DFT results

TaNbAsP (space group Cm), +0.75% uniaxial strain along [010] by GGA-PBEsol → elastic strain energy 0.575 meV per atom, σ (uniaxial, tension positive) 1.607 GPa
wurtzite aluminum arsenide (space group No. 186) by SevenNet-0 (machine-learned potential) → Voigt–Reuss–Hill shear modulus 33.87 GPa, E_Hill 87.03 GPa, elastic constant C11 114.7 GPa, elastic constant C12 48.85 GPa, elastic constant C13 38.47 GPa, elastic constant C33 125.6 GPa [measured: AlAs (F-43m): shear modulus 42.4 GPa, Young's modulus 116 GPa]